DFT results

HSE06 hybrid DFT gives As1 Sb2 Sn3 (space group I4/mmm) a theoretical E_gap of 0.0 eV.

r2SCAN meta-GGA gives a C1 N2 O2 Y2(11-20) slab (space group P-3m1) (3.7 Å film) a theoretical E_g^dir of 4.014 eV.

DFT (PBEsol) gives a (100) film of SrIrNiSb2 (about 11 Å thick (on the ordered crystal's own axes), with Ru for the outermost Ir) a mean NN distance of 2.656 Å, a separation of the outermost nuclei along the surface normal of 9.718 Å and a nearest-neighbor distance between a substituted site and the rest of the film of 2.551 Å.

PBEsol+SOC predicts that Np3 Sb4 Y1 (space group Pm-3m) has a density of states N(E) averaged over approximately E_F ± 0.4 eV of 2.189 states/eV per atom, a maximum local spin moment of 3.343 μ_B, a maximum on-site orbital magnetic moment (absolute value) of 4.028 μ_B and a mixing enthalpy with respect to Fm-3m NpSb and Fm-3m YSb of 1.920 meV atom⁻¹.